Q: What does r2SCAN+rVV10 give for a wurtzite Ga$_{0.67}$Sc$_{0.33}$N(0001) thin-film capacitor with its top and bottom Ag(111) electrodes shorted together (8 cation layers, ordered alloy with the minority cation in zigzag chains, fcc Ag electrodes strained to the film's in-plane lattice, abrupt interfaces, single domain, at the interface P points away from) (remark: not checked against measurements)?
A: The areal density of contacts from the film's N to the electrode's Ag is 10.6 per nm², the shortest length of contacts from the film's N to the electrode's Ag is 2.30 Å, the mean length of contacts from the film's N to the electrode's Ag is 2.32 Å, the areal density of contacts from the film's Ga to the electrode's Ag is 10.6 per nm², the shortest length of contacts from the film's Ga to the electrode's Ag is 2.85 Å and the mean length of contacts from the film's Ga to the electrode's Ag is 2.98 Å.